Computed values

Task: estimate the r2SCAN+rVV10 result for a wurtzite Al0.67Sc0.33N(0001) capacitor with short-circuited Ta(110) electrodes (8 cation planes thick, ordered alloy with zigzag chains of the rarer cation, bcc Ta strained to fit the film, single domain, at the interface that the polarization points away from) (remark: not checked against measurements; the electrode is strained by up to 5.2%; an interface reacted).
Answer: density of atomic contacts across the interface between film-side N and electrode-side Ta 26.5 per nm², shortest contact distance between film N and electrode Ta atoms 2.04 Å, mean contact distance d(N_film–Ta_electrode) 2.22 Å, density of atomic contacts across the interface between film-side Al and electrode-side Ta 20.5 per nm², shortest contact distance between film Al and electrode Ta atoms 2.70 Å and mean contact distance d(Al_film–Ta_electrode) 3.02 Å